First-principles data

When NaSrRh4B4 (F222) is calculated with r²SCAN, the formation energy is -0.52 eV/atom.